DFT results

compound, space group, system, theory, remark, formation energy [eV]
rhombohedral CdZn6Se3Te4, R3m, "neutral point defect Te_Se (site 1 of 3), 42-site supercell, all Δμ = 0 relative to the elemental phases", PBEsol+D3(BJ), doubtful: it includes the strain energy of another functional's geometry, 0.19
CdZn4Te5, Cm, "neutral Te interstitial, 30-atom cell, from the pure elements", HSE06, doubtful: it includes the strain energy of another functional's geometry, 2.46